{"formula": "clean GaN(10-10) surface", "case": "neutral P atom on N's site, 1.32 nm² cell", "xc": "r2SCAN+rVV10", "mean length of the P atom's bonds to the host (in the top atomic layer) [Å]": 2.29, "mean length of the P atom's bonds to the host (in the second atomic layer) [Å]": 2.24, "mean length of the P atom's bonds to the host (in the third atomic layer) [Å]": 2.23, "mean length of the P atom's bonds to the host (in the fourth atomic layer) [Å]": 2.21, "mean length of the P atom's bonds to the host (in the sixth atomic layer) [Å]": 2.20}
{"formula": "4H-SiC(0001) with hydrogen surface termination", "case": "neutral P atom on C's site, 0.98 nm² cell", "xc": "r2SCAN+rVV10", "remark": "a state is metallic, and so sensitive to the k-mesh", "mean length of the P atom's bonds to the host (in the second atomic layer) [Å]": 2.19, "mean length of the P atom's bonds to the host (in the fourth atomic layer) [Å]": 2.15, "mean length of the P atom's bonds to the host (in the sixth atomic layer) [Å]": 2.15}
{"formula": "clean Si(001)-2×1, strained by −1.5% in its plane", "case": "reaction P (adatom) + Si (top layer) → P (top layer) + Si (adatom) (incorporation of an adatom), 2.29 nm² cell", "xc": "r2SCAN+rVV10", "mean length of the P atom's bonds to the host (as an adatom) [Å]": 2.27, "mean length of the P atom's bonds to the host (in the top layer) [Å]": 2.30}